## ZrIn3 (space group I4/mmm)
DFT (r2SCAN) results
mean phonon frequency ⟨ω⟩ for Zr atoms: 148 cm⁻¹
mean phonon frequency ⟨ω⟩ for In atoms: 107 cm⁻¹

## CaFe2O4-type SrIn2O4
DFT (r2SCAN) results
mean phonon frequency ⟨ω⟩ for Sr atoms: 152 cm⁻¹
mean phonon frequency ⟨ω⟩ for In atoms: 174 cm⁻¹
mean phonon frequency ⟨ω⟩ for O atoms: 395 cm⁻¹